We ran HSE06 on ordered LiSr₀.₅Ca₀.₅Br₃ (R3, No. 146) and found that its calculated smallest valence-to-conduction band separation at the same k-point is 5.89 eV, its calculated SOC-corrected band gap is 5.74 eV and its calculated lowest direct energy gap with spin–orbit effects is 5.74 eV.